Calculated properties

crystal, symmetry, method, volume per atom [A^3/atom]
monoclinic Cd2Si2P3Sb, C2, LDA, 22.4
rhombohedral Rh2PtNiAl4, R-3m, HSE06, 13.1